reaction MoH2(EtCp)2* → MoH2(EtCp)* + (EtCp)* on Mo(110)
functional: rev-vdW-DF2
remark: this method missed its lab check; an adsorbate's ring lies on the surface, and has nearly left its metal; it probably has a faster way to split
activation barrier from the adsorbed reactant: 0.36 eV

bond scission of adsorbed CCH2CHCC that gives CCHCHCC* and H* on iridium (100)
functional: RPBE//rev-vdW-DF2
activation barrier from the adsorbed reactant: 0.94 eV

RhCl(CO)2* → RhCl(CO)* + CO* on NH/Rh(211) (NH precoverage = 7.5 nm⁻²), surface cell area 1.07 nm²
functional: rev-vdW-DF2
remark: this method missed its lab check on clean surfaces' barriers; the layer rearranges into a higher form than its reference, and a lower one may exist; an adsorbed state may be short-lived
activation barrier from the adsorbed reactant: 0.16 eV

reaction Ru(Me-amd)2(CO)2* → Ru(Me-amd)(CO)2* + Me-amd* on Ru(0001) precovered with 5.0 CH3 per nm², 1.59 nm² cell, Me-amd: N,N'-dimethylacetamidinate
functional: rev-vdW-DF2
remark: this method missed its lab check on clean surfaces' barriers; DFT didn't follow the whole path
activation barrier from the adsorbed reactant: 0.60 eV